Q: What does r2SCAN+rVV10 give for polar Pca2₁ orthorhombic HfO2 ((011) film, biaxial strain ε = -3%, uniform switching, tetragonal pathway) (remark: not checked against measurements)?
A: The barrier height for polarization switching is 68.3 meV per formula unit, the half of the polarisation reversal 2P_s along the c-axis is 59.9 μC/cm2 and the OOP spontaneous polarization is 43.6 μC/cm2.

Q: What does ωB97M-V//r2SCAN+rVV10 with a CCSD(T) cluster correction give for the reaction O-SiH(NMe2)2* + H2O → O-SiH(NMe2)(OH)* + HNMe2 (co-reactant's ligand exchange; following O-H* + SiH(NMe2)3 → O-SiH(NMe2)2* + HNMe2; the grafted Si is bonded to one O of the surface) on hydroxylated α-cristobalite SiO2(101) with 4.9 single silanols per nm² (periodic surface cell, 1.63 nm²) (remark: not checked against measurements; other bonds change too)?
A: The energy of reaction between isolated reactants and isolated products is -0.38 eV.

Q: What does dielectric-dependent range-separated hybrid r2SCAN give for Ti on an inner site of S in free-standing monolayer TiS3 (remark: a shallow level, mostly set by the cell's size; depends on the cell's size; the same atoms are lower as another defect; such values missed their lab check)?
A: The (0/1+) defect level above the top of the valence band is 0.91 eV, the (0/1+) defect level below the bottom of the conduction band is 0.60 eV and the vacuum-aligned ε(+1/0) is -5.12 eV.

Q: What does HSE06 ΔSCF on r2SCAN+rVV10 geometries give for a Cl atom (bonded to Al) of intact adsorbed AlCl3 on bare (0001)-oriented β-Si3N4 surface (surface coverage 0.67 nm⁻²) (remark: not checked against measurements; the surface is metastable, as it has a lower form; at best metastable, as a reacted form is lower)?
A: The chemical shift ΔEb of the chlorine 2p3/2 binding energy relative to chlorine bonded to aluminum in AlCl3 vapour is -0.99 eV.

Q: What does r2SCAN+rVV10 give for the reaction O-H* + MoO2Cl2 → O-MoO2Cl* + HCl (first ligand exchange) on Si(111), with one OH on each top Si atom (periodic surface cell, 1.15 nm²)?
A: The ZPE contribution to the surface reaction barrier Ea, referenced to the adsorbed reactant is -0.16 eV, the ZPE correction to the transition state energy, referenced to the separated reactants is -0.11 eV, the change in zero-point energy on adsorption, before reaction is 0.04 eV and the ZPE correction to the reaction energy, separated reactants → separated products is -0.11 eV.

Task: estimate the RPBE//rev-vdW-DF2 result for the reaction CHNH2* → NH2* + CH* on Co(0001).
Answer: Ea from the adsorbed reactant 0.77 eV

Task: estimate the r2SCAN with semicore states result for an In atom (bonded to 6 O at 2.11 to 2.29 Å) in glassy InGaZnO4 (sample 8, generated by quenching, no defect introduced) (remark: such values missed their lab check, which had only other elements; a learned potential made the glass).
Answer: ¹¹⁵In C_Q -209 MHz

Q: What does rev-vdW-DF2 give for NH2NH adsorbed on the Mo(110) surface at an ethylbenzene precoverage of 1.1 nm⁻² (1.75 nm² cell, PhEt: ethylbenzene) (remark: this method missed its lab check on clean surfaces; the clean surface's cell may differ in width)?
A: The change in adsorption energy relative to the clean surface (positive = weaker binding) is 0.13 eV.

Task: estimate the r2SCAN+rVV10 result for the reaction Si-CH3 + H2 → Si-H + CH4 of one molecule with one Si-CH3 bond in OSG network (SiCOH) of composition Si30C10O55H30 with a third as many CH3 groups as silicon atoms (pre-reactive complex, single site picked for low TS energy, d(Si–C) = 1.83 Å, attacked Si coordination 3 O + 1 C, leaving C coordination 3 H + 1 Si, angles to the bond at C = 107°, 112°, 113°) (remark: the glass is a bond-switching model).
Answer: Si(attacked)–C(leaving) distance 1.83 Å, separation between the Si under attack and the incoming molecule's attacking H 4.02 Å, H–H separation between the attacking and transferring atoms of the molecule 0.74 Å and interatomic distance between the departing C and the migrating H 3.82 Å

Q: What does HSE give for a vacancy–nitrogen defect pair (V_{Zn}–N_{O}) in zinc monoxide (ZnO) (charge 0, spin 1/2, about C1 symmetry, nucleus: Zn with 4 O at 1.93 to 2.07 Å, 2.9 Å from the atom with the most spin) (remark: this charge is never the stable one)?
A: The ⁶⁷Zn quadrupolar coupling constant CQ is 24.3 MHz, the quadrupole asymmetry parameter is 0.28, the spin-up minus spin-down electron count in the atom's Voronoi cell is 0.003 electrons and the d contribution to the site's PAW-sphere spin magnetisation is 0.002 electrons.

Q: What does LDA give for a perovskite superlattice with SrTiO3 and LaAlO3 layered parallel to the (110) plane (repeat unit of 2 then 2 cation planes, zero applied stress, space group P2/m, axes a ≤ b of the pseudocubic cell) (remark: the same calculation in r2SCAN+rVV10 missed its lab check; omits the quantum motion that keeps real SrTiO3 non-polar)?
A: The soft-mode frequency along the a axis is 161 cm^-1, the b-axis soft-mode frequency is 185 cm^-1, the soft TO mode frequency for E ∥ c is 159 cm^-1, the soft-mode share of the a-axis lattice permittivity is 0.39, the soft-mode fraction of the ionic dielectric constant along b is 0.31 and the soft-mode fraction of the ionic dielectric constant along c is 0.62.

Task: estimate the PBE0-D3(BJ)//ωB97X-D3(BJ) result for gaseous C6F12O (name: perfluoro(2-methyl-3-pentanone)) (remark: not checked against measurements).
Answer: electron affinity at the fixed neutral geometry 1.08 eV and first VDE of the corresponding monoanion 2.48 eV